Q: What does DFT-HSE06 give for C on Si's site next to Hf on Si's site in alpha-quartz SiO2 (P3221) (charge +1, spin 1/2, about C1 symmetry, nucleus: O with 1 Si at 1.68 Å, with the most spin)?
A: The net p spin on the atom (in its PAW sphere) is 0.713 electrons.

Q: What does rev-vdW-DF2 give for Rh(EtCp)(CO)2 adsorbed on Rh(111) precovered with 1.3 (EtCp) per nm² (surface cell area 1.57 nm²)?
A: The shortest bond from adsorbate Rh to surface Rh is 2.68 Å, the shortest bond from adsorbate C to surface Rh is 1.92 Å, the longest C-C bond length within the adsorbate is 1.53 Å, the longest Rh-C bond length within the adsorbate is 2.34 Å and the C-O bond length within the adsorbate is 1.19 Å.

Task: estimate the DFT-r2SCAN result for antipolar orthorhombic Pbca ZrO$_{2}$ with a gallium cation fraction of 12.5% and a compensating oxygen-vacancy concentration of 3.12% of O sites (on a (001) polar-phase template at 0% epitaxial strain, in its own energetically favored orientation, one Zr$_{28}$Ga$_{4}$O$_{62}$ quasirandom configuration) (remark: not checked against measurements).
Answer: shortest edge of the pseudocubic cell 5.053 Å, middle edge of the pseudocubic cell 5.054 Å and longest edge of the pseudocubic cell 5.283 Å

Q: What does DFT-HSE06 give for a $\mathrm{La_{Hf}}$-$\mathrm{Y_{Hf}}$ pair in ferroelectric orthorhombic hafnium(IV) oxide (charge -1, spin 1/2, about C1 symmetry, nucleus: Hf with 7 O at 2.04 to 2.23 Å, 3.02 Å from the atom with the most spin) (remark: this charge is never the stable one; the electron may be partly the host's own; the isotropic part lacks core polarization)?
A: The isotropic ¹⁷⁷Hf hyperfine coupling a is -6.51 MHz and the axial ¹⁷⁷Hf hyperfine coupling b (A∥ = a + 2b) is -0.28 MHz.

Q: What does LC-ωPBE-D3(BJ)/SMD//B3LYP-D4 with no outer waters give for the aqueous equilibrium [Ga(H2O)6]³⁺ + C7H4O3²⁻ ⇌ [Ga(C7H4O3)(H2O)4]⁺ + 2 H2O (ligand, in any protonation state: salicylate) (remark: the same calculation in ωB97M-V/SMD missed its lab check; the method's mean absolute error on like measurements is 10.4 log units)?
A: The log10 of the binding constant at 25 °C is 34.9.

Task: estimate the DD-r²SCAN result for the point defect $\mathrm{Fe_{Ti}}$ in rutile (titanium(IV) oxide) (M$_{tot}$ = 4 μ_B at q = 0, M$_{tot}$ = 5 μ_B at q = -1) (remark: depends on the cell's size; from an extrapolated curve; such values missed their lab check).
Answer: relaxation energy (charge 0, from the geometry of charge -1) 1.03 eV and Huang Rhys factor (charge 0, from the geometry of charge -1) 24

Task: estimate the rev-vdW-DF2 result for an ordered monolayer of the amine C10H6F17N (R-NH2 → RNH2*, R = 1H,1H,2H,2H-perfluorodecyl) on adsorbate-free Ir(111) surface (coverage 2.62 molecules nm⁻², 1 per surface cell) (remark: this kind of calculation missed its lab check; such changes were mostly too negative).
Answer: change in work function on coating -1.33 eV

Q: What does DFT-r2SCAN give for a neutral Nb vacancy in NbSi2 (P6222) (removed Nb referred to the pure element) (remark: not checked against measurements)?
A: The defect formation energy is 4.0 eV.

Q: What does DFT-HSE06 give for the point defect $\mathrm{Al_{La}}$ in A-lanthanum sesquioxide (remark: r2SCAN misplaces the host's 4f levels; the carriers may be the host's own; a charge may not be stable; the host's gap may be too narrow)?
A: The transition level above valence band (+3/+2) is 0.50 eV, the transition level below conduction band (+3/+2) is 4.74 eV, the transition level above valence band (+2/0) is 1.08 eV and the transition level below conduction band (+2/0) is 4.15 eV.

Task: estimate the harmonic transition-state theory on r²SCAN+rVV10//rev-vdW-DF2 result for the elementary step Zr(CH$_{3}$C(CH$_{2}$)CH$_{3}$)Cl$_{3}$* → ZrCl$_{3}$* + CH$_{3}$C(CH$_{2}$)CH$_{3}$* on Al-terminated D0_23 ZrAl$_{3}$(110) (remark: the same calculation in rev-vdW-DF2 missed its lab check on barriers).
Answer: log10 of the forward rate constant in s⁻¹ (200 °C) -0.4, log10 of the forward rate constant in s⁻¹ (300 °C) 2.1, log10 of the forward rate constant in s⁻¹ (400 °C) 3.8 and log10 of the backward rate constant in s⁻¹ (300 °C, per site at unit coverages) 6.8

Task: estimate the optB86b-vdW on r²SCAN geometries result for V migration by the vacancy mechanism in ScAl (Pm-3m) (on Sc's site, paired with a vacancy of Sc) (remark: not checked against measurements; the whole cell distorts, so it may depend on the cell's size; an upper bound; activation energies built on it missed their lab check).
Answer: migration barrier (in all three dimensions) 1.50 eV and top of the highest hop in which the guest moves (above the lowest guest-vacancy pair) 1.50 eV

Q: What does HSE06 on r²SCAN geometries (VASP) give for Li on Cd's site at the I2 stacking fault on (0001) in CdSe (P63mc) (charge -1, relative to its site in the bulk on the polar fault's lower-energy side) (remark: not checked against measurements; uncertain by about 0.01 eV from the potential step across the fault)?
A: The site energy (0.4 Å from the fault's middle towards the cation face, in cubic stacking) is 0.021 eV, the site energy (3.1 Å from the fault's middle towards the anion face, in cubic stacking) is 0.045 eV and the site energy (4.0 Å from the fault's middle towards the cation face, in hexagonal stacking) is 0.004 eV.

Q: What does detailed balance with unit sticking on optB88-vdW//rev-vdW-DF2 give for AlH2(Me-amd) adsorbed on Cu(111) (Me-amd: N,N'-dimethylacetamidinate) (remark: the same calculation in rev-vdW-DF2 missed its lab check on binding energies; some starts fell apart, so it may be short-lived)?
A: The log10 of the desorption rate constant in s⁻¹ (200 °C) is 7.4, the log10 of the desorption rate constant in s⁻¹ (300 °C) is 9.5 and the log10 of the desorption rate constant in s⁻¹ (400 °C) is 10.9.

Q: What does HISS give for the oxygen vacancy with an added hydrogen atom near the interface of monoclinic HfO$_{2}$(001) deposited on amorphous SiO$_{2}$ (distance to interface 2 = 0.8 Å, in m-HfO$_{2}$) (remark: one site in one model; shallow levels aren't counted; the passivant doesn't stay bonded at the defect; includes a wider rearrangement of the stack; its depth differs with its charge)?
A: The stable charge with the Fermi level at the VBM of monoclinic HfO2 is 3 e and the stable charge with the Fermi level at the CBM of monoclinic HfO2 is -1 e.

Task: estimate the RPBE result for Mo occupying an Al site at the coincidence-site-lattice Σ3 (112)[1$\bar{1}$0] symmetric tilt boundary in L1_2 Al$_{3}$Sc (A = 1.64 nm² per solute) (remark: not checked against measurements; the solute relaxes over 1 Å off that site).
Answer: segregation energy from a substitutional site in bulk Al3Sc (negative if bound) (most stable site) -0.57 eV

Task: estimate the r²SCAN+rVV10 result for the band of the antisymmetric Mo-O stretch of O bonded to Mo and Y (2 modes per cell) at the reacting site after the step O-H* + MoO2Cl2 → O-MoO2Cl* + HCl on hydroxylated bixbyite-phase Y$_{2}$O$_{3}$(111) with 3.1 × 10¹⁴ bridging OH per cm² (cell area 1.9 nm²) (remark: not checked against measurements; the product may have lower forms).
Answer: infrared intensity (per cell, field normal to the surface) 6.5 km/mol

Q: What does r²SCAN on r²SCAN+rVV10 geometries give for a slab model of the monoclinic HfO$_{2}$ ($\bar{1}$11) surface (P21/c, free-standing, 6 cation layers) (Hf-site Y doping in the outermost metal layer, 2 Y and 1 vacant O site per 44 Å² of film, uncapped) (remark: not checked against measurements)?
A: The solution energy (taking up bixbyite Y2O3 and giving off monoclinic HfO2) is -0.373 eV per Y and the change on doping in the vacuum-level step (face near the dopants minus far face) is -1.14 eV.

Q: What does r²SCAN molecular dynamics give for the recoil ejection of Ga from the surface of clean GaP(110) surface (single trajectory, Ga bonded to 3 P atoms of the slab and 0.60 Å lower than the highest atom, given 7.103 eV of kinetic energy along the outward normal, 1.25 nm² supercell, T = 0 K)?
A: The rise of the Ga (at 109.97 fs) is 3.52 Å, the rise of the Ga (at 134.38 fs) is 4.05 Å and the rise of the Ga (at 159.42 fs) is 4.51 Å.

Q: What does HISS give for Li on Zn's site next to interstitial F in InGaZnO4 (P2/m) (with its cations ordered, net spin 4 μB at charge +2 and 3 μB at charge +1) (remark: the same atoms are lower as another defect; from an extrapolated curve; such values missed their lab check)?
A: The relaxation energy (charge +2, from the geometry of charge +1) is 1.23 eV and the Huang Rhys factor (charge +2, from the geometry of charge +1) is 44.

Task: estimate the r²SCAN+rVV10 result for a single N atom on freestanding graphene with a pore formed by removing one C₆ ring and replacing the 6 edge atoms with O (remark: not checked against measurements; roughly relaxed, and needn't be a minimum or a saddle).
Answer: energy relative to the free atom (held at the neck of the widest channel) 0.02 eV

Task: estimate the r²SCAN+rVV10 result for the reaction SiH2I2(g) → SiH2I* + I* (dissociative adsorption) at neighbouring atoms of two dimers in one row (bare Si and bare Si) on otherwise H-saturated Si(001)(2×1) (2.36 nm² surface cell) (remark: this method missed its lab check on barriers; a barrierless path may exist).
Answer: activation barrier (from the adsorbed state) 0.02 eV, transition-state energy (relative to the separated reactants) -0.48 eV, reverse barrier 2.34 eV and overall barrier (largest rise from any state to a later one) 0.02 eV

Q: What does DFT-r2SCAN give for a free-standing 1.08 nm thick (0001) film of Os (osmium) (P6$_{3}$/mmc, No. 194) (5 atomic layers thick, top surface covered by an ordered nitrogen overlayer at 7.7 atoms nm⁻², T = 300 K, current ∥ [1$\bar{1}$00]) (remark: not checked against measurements)?
A: The ballistic conductance per width (Fermi level shifted by -0.2 eV) is 15.4 G₀/nm, the ballistic conductance per width (Fermi level shifted by -0.1 eV) is 16.3 G₀/nm, the ballistic conductance per width (Fermi level shifted by +0.1 eV) is 16.8 G₀/nm and the ballistic conductance per width (Fermi level shifted by +0.2 eV) is 16.4 G₀/nm.

Q: What does dielectric-dependent range-separated hybrid r²SCAN give for Hf-for-N substitution in a suspended h-BN monolayer (remark: a charge is only barely stable)?
A: The most stable charge with Fermi level in mid gap is 0.00 e, the highest stable charge is 2 e and the lowest stable charge is -1 e.

Q: What does DFT (LDA) give for polar orthorhombic (Pca21) HfO2 with Er on 6.25% of the cation sites and compensating vacancies on 1.56% of the O sites (clamped to the polar phase's (111) plane at -2% biaxial strain, in its own lowest orientation, one quasi-random Hf30Er2O63 cell) (remark: not checked against measurements)?
A: The energy relative to the polar Pca21 film is -0.7 meV per formula unit.

Task: estimate the DFT-r2SCAN result for O interstitial (O_i) near the interface, o-Hf$_{0.5}$Zr$_{0.5}$O$_{2}$(100) on a-SiO$_{2}$ (5.6 Å into the orthorhombic Hf0.5Zr0.5O2 from interface 2, bonded to 2 Hf + 1 O at charge 0, bonded to 2 Hf + 1 Zr at charge -2) (remark: one site in one model; the same calculation in HSE06 missed its lab check).
Answer: transition level above valence band of orthorhombic Hf0.5Zr0.5O2 (0/-2) 1.49 eV

Q: What does DFT-r2SCAN give for a $\mathrm{Mg_{Si}}$-$\mathrm{Si_{N}}$ pair in β-trisilicon tetranitride (charge -1, C1 symmetry, local vibrational mode: the 2nd highest of 6, mostly of atoms other than the defect's Mg) (remark: the structure may be metastable in r2SCAN)?
A: The harmonic wavenumber is 1224 cm-1 and the harmonic wavenumber (¹⁵N in place of ¹⁴N at an N 1.92 Å from the defect's Mg) is 1202 cm-1.

Q: What does DFT-r2SCAN give for an In dangling bond (backed by two As and one O) near the interface of HfO2 on In-terminated InAs(001) (0.3 Å into the InAs from interface 1, the upper cation-terminated (001) face of InAs against HfO2, total charge 0, reaction: In• + NH3 → In-NH2 + H) (remark: one path at one site in one model; the released atom ends up bonded, not free; the reactants have a lower arrangement; only H's modes are counted, with one too many at the saddle; not checked against measurements)?
A: The zero-point correction to the forward barrier (with hydrogen) is -0.211 eV, the zero-point correction to the forward barrier (with deuterium) is -0.149 eV, the zero-point correction to the reverse barrier (with hydrogen) is -0.038 eV, the zero-point correction to the reverse barrier (with deuterium) is -0.027 eV, the zero-point correction to the reaction energy (with hydrogen) is -0.173 eV and the zero-point correction to the reaction energy (with deuterium) is -0.122 eV.

Q: What does PBEsol on r²SCAN geometries give for the point defect $\mathrm{Hf_{Ru}}$ in Ru$_{2}$Al$_{3}$ (I4/mmm, No. 139) (element-rich limits at μ$_{i}$ = μ$_{i}$(pure element) or where a vacancy formation energy reaches zero, other compounds neglected) (remark: not checked against measurements)?
A: The solution energy (Ru-rich, Hf from bulk Hf) is 1.33 eV and the solution energy (Al-rich, Hf from bulk Hf) is -0.35 eV.

Task: estimate the r²SCAN ΔSCF result for a $\mathrm{Y_{Al}}$-$\mathrm{H_{i}}$ pair in wurtzite aluminium nitride (P6$_{3}$mc, No. 186) (charge -1, atom: N with 3 Al at 1.82 to 1.88 Å and 1 Y at 2.18 Å, 2.2 Å from the defect) (remark: such values missed their lab check).
Answer: core-level N 1s binding-energy shift (relative to the perfect crystal) -1.36 eV, initial-state part of the N 1s shift (relative to the perfect crystal) -1.23 eV and final-state (screening) part of the N 1s shift (relative to the perfect crystal) -0.13 eV

Task: estimate the DFT-r2SCAN result for an O atom (neighbours Zn at 1.98 Å (which has 5 O), In at 2.01 Å (4 O), In at 2.04 Å (4 O); 3.12 Å from the defect) at an O vacancy holding one H (charge +1; as H on metal; the missing O was bonded to 2 In and 1 Ga; nearest metals Ga at 1.8 Å, In at 2.5 Å, In at 2.5 Å, Zn at 3.2 Å and In at 3.6 Å) in amorphous In-Ga-Zn-O (In:Ga:Zn = 5:1:6) (remark: such values missed their lab check; a learned potential made the glass).
Answer: quadrupole coupling C_Q of ¹⁷O 6.44 MHz and field-gradient asymmetry η 0.40

Task: estimate the HSE06-D3(BJ)//r²SCAN+rVV10 result for the ligand transfer F* + B(CH3)3 → CH3* + BF(CH3)2, which hands CH3 to a top Li atom (originally bonded to 5 F) on (100) facet of LiF (1.18 nm² surface cell) (remark: not checked against measurements; the ligand ends on another atom).
Answer: reaction energy (from the separated reactants to the separated products) 1.91 eV

Task: estimate the optB88-vdW//rev-vdW-DF2 result for Pt(CH3)3Cp adsorbed on Si-terminated PtSi(011) (axes b < a < c) precovered with 5.7 I per nm² (surface cell area 1.58 nm²) (remark: the same calculation in rev-vdW-DF2 missed its lab check on clean surfaces).
Answer: formation energy (against Pt(CH3)3Cp(g)) -0.59 eV